DFT (r2SCAN) predicts that a Zn atom (bonded to 4 O at 1.94 to 2.02 Å) (the higher in coupling of 2 such) in amorphous InGaZnO4 of low density (5.53 g/cm³) (defect-free, quenched sample 7) (remark: such values missed their lab check; a learned potential made the glass) has a C_Q (e²qQ/h) of ⁶⁷Zn of 22.7 MHz and an EFG asymmetry parameter η of 0.33.